Simulation summary

crystal, system, functional, Hirshfeld charge on Zr [e], lowest Hirshfeld charge on a single methoxo ligand [e], most positive Hirshfeld fragment charge of a methoxo (OCH₃) ligand [e], total Hirshfeld charge on the Me₂S ligand [e], integrated spin density on the Zr atom (Hirshfeld partitioning), min Hirshfeld ρ_spin(OMe) over individual ligands
gaseous Zr(OMe)4(SMe2)⁺, "doublet, cation of: (dimethyl sulfide)tetramethoxozirconium", ωB97X-D3(BJ), 0.87, -0.16, -0.09, 0.68, 0.01, 0.00